Simulation summary

formula & symmetry & case & functional & remark & result \\
\hline
monoclinic HfO2(010) between W(110) electrodes with 5.6 more O per nm² & - & W atom (bonded to 10 W at 2.59 to 3.18 Å, 1 Si at 2.68 Å and 1 Hf at 3.34 Å; bonded to the added Si; in the electrode's outer plane) at Si on Hf's site (2.0 Å into the monoclinic HfO2(010) from the electrode's outer plane) in a stack & LAK ΔSCF on r2SCAN geometries & atoms' shifts narrowly missed their lab check; one small model of the interface; includes a wider rearrangement of the stack & defect-induced shift in the W 4f binding energy of the same atom -0.59 eV \\
hydroxyl-covered hexagonal La2O3(0001) bearing 10.0 OH groups per square nanometer & - & surface O atom (bonded to H and 2 La; donating an H bond to S; 0.1 Å below the adsorbate-free surface's top heavy atom; one of 2 alike) beside reacted H2S (split into SH (on La) and H (on O)), coverage 0.83 per nm² & HSE06 ΔSCF on r2SCAN+rVV10 geometries & its lab check passed, but had no case like this; one of several forms of this termination; the surface is metastable, as it has a lower form; other products may be lower; a little less sure, as it converged slowly & BE(O 1s) relative to E_vac of the surface prior to adsorption (single-line experimental calibration) 533.52 eV \\
gaseous Mo(CO)4(py)⁺ & - & doublet, cation of: tetracarbonyl(pyridine)molybdenum & ωB97X-D3(BJ) & - & distance from the Mo centre to the nearest ligand C atom 1.984 angstrom; longest center-to-ligand Mo–C distance 2.100 angstrom; R_Mo–N 2.209 angstrom; narrowest C–Mo–C angle 84 degrees; widest C–Mo–C angle 179 degrees; C-Mo-N bond angle (min.) 89 degrees \\
CH3O coadsorbed with acac on Rh(211) (acac preadsorbed at 1.7 nm⁻²) & - & 1.78 nm² cell, acac: acetylacetonate & rev-vdW-DF2 & this method missed its lab check on clean surfaces; the clean surface's cell may differ in width & adsorption energy relative to that on the clean surface (positive = destabilized) 0.00 eV \\
pristine (111) facet of Pt & - & ordered monolayer of the sulfonic acid C6H6O3S (R-SO3H → RSO3* + ½ H2, R = phenyl), 3.75 molecules per nm², 1 per cell & rev-vdW-DF2 & this kind of calculation missed its lab check; includes a rearrangement of the surface & monolayer thickness (top atom of the uncoated surface to top atom of the molecules, excluding H) 7.3 angstrom \\
bixbyite In2O3 & Ia-3 & Ag on In's site, charge +1, spin 1/2, on the In site with 6 O at a mean 2.18 Å, about Ci symmetry, nucleus: In with 6 O at 2.13 to 2.28 Å, 3.37 Å from the atom with the most spin, mean of 2 alike & PBEsol on HSE06 geometries & - & C_Q(¹¹⁵In) 165 MHz; net unpaired spin inside the atomic Voronoi polyhedron -0.002 electrons \\
gaseous CHF2I & - & name: difluoroiodomethane & binary-encounter-Bethe (BEB) theory on G0W0 levels//ωB97X-D3(BJ) & not checked against measurements & E(σ_max) for electron-impact ionization 78 eV \\
SiH3(NMe2) adsorbed on Co(0001), with a full layer of H in fcc hollows & - & coverage 1.19 per nm², intact & r2SCAN+rVV10 & - & d_min(N_ads···Co_surf), nonbonded 3.45 angstrom; largest Si-N bond length change, adsorbed minus free molecule 0.011 angstrom \\
amorphous In-Zn-O with In:Zn = 1:2 & - & In atom (with a share of the trapped electrons; neighbours O at 2.13, 2.25 and 2.27 Å; nearest metal Zn at 3.07 Å; 2.42 Å from the defect) at interstitial H (charge -1; as a hydroxyl; nearest metals In at 2.4 Å, Zn at 2.5 Å, Zn at 2.5 Å, In at 2.6 Å and Zn at 3.4 Å) & LAK on r2SCAN geometries & such values missed their lab check, which had only other elements; a learned potential made the glass; it may ionize in a larger cell; metals trap two of the electrons, and in HSE06 such forms are almost never as stable as charge +1 & C_Q(¹¹⁵In) -304 MHz; electric-field-gradient (EFG) asymmetry η 0.42 \\
amorphous In-Zn-O with In:Zn = 5:1 & - & O atom (bonded to 4 In; 3.58 Å from the defect) at interstitial H (charge +1; as a hydroxyl; nearest metals In at 2.6 Å, In at 2.7 Å, In at 2.8 Å, In at 2.9 Å and In at 3.0 Å) & r²SCAN & such values missed their lab check; a learned potential made the glass & C_Q(¹⁷O) 1.75 MHz; electric-field-gradient (EFG) asymmetry η 0.79 \\
monoclinic hafnium dioxide & - & pair made of zirconium substituting for hafnium and zirconium substituting for hafnium (Zr_Hf–Zr_Hf), charge -1, spin 1/2, about C1 symmetry, nucleus: Zr with 7 O at 2.10 to 2.27 Å, part of the defect, 3.29 Å from the atom with the most spin & DD-PBE0 on HSE06 geometries & not checked against measurements & quadrupole interaction constant eQV_zz/h for zirconium-91 -17.2 MHz \\
rutile stannic oxide & P42/mnm & pair made of indium substituting for tin and fluorine substituting for oxygen (In_Sn–F_O), in its lowest form at each charge & r²SCAN & not checked against measurements & relaxation volume in charge state 0 4.4 Å3; slope of the defect formation energy versus biaxial strain in the (001) plane (tensile positive) for charge state 0 -59 meV/%; dE_f/dε (uniaxial stress ∥ [100], tensile ε > 0, q = 0) -12 meV/% \\